Computed values

triclinic Na3LiWO5 (P-1, #2), for T = 300 K by r²SCAN -> phonon frequency below which 50% of the heat is carried for a grain size of 100 nm 63 cm⁻¹, phonon frequency below which 90% of the heat is carried for a grain size of 100 nm 264 cm⁻¹
rhombohedral ordered Ga0.5Al0.5CrO3 (R3, #146), for T = 300 K by r2SCAN+U -> phonon frequency below which 50% of the heat is carried for a grain size of 100 nm 127 cm⁻¹, phonon frequency below which 90% of the heat is carried for a grain size of 100 nm 307 cm⁻¹